Simulation summary

Q: What does r2SCAN ΔSCF on r2SCAN+rVV10 geometries give for a surface Zr atom (bonded to 6 O, and to O of the adsorbate; 1.3 Å below the adsorbate-free surface's top heavy atom) beside reacted H2O2 (split into HO2 (on Zr) and H (on O)) on OH-terminated m-ZrO2(-111) (4.5 bridging OH nm⁻²) (adsorption density 0.75 nm⁻²) (remark: its lab check passed, but had no case like this; other products may be lower; less sure for a transition metal in a compound)?
A: The XPS chemical shift of Zr 3d5/2 from the substrate component is 0.44 eV, the initial-state part of BE(Zr 3d5/2) − BE(substrate Zr 3d5/2) is 0.37 eV and the core-hole screening contribution to the Zr 3d5/2 BE shift relative to the substrate signal is 0.07 eV.